MACE-MPA-0 (machine-learned potential) predicts that ordered Sn0.3Ge0.3Si0.4 (space group Imm2) (-0.75% (001) biaxial strain) has a volume per atom of 25.0 A^3/atom.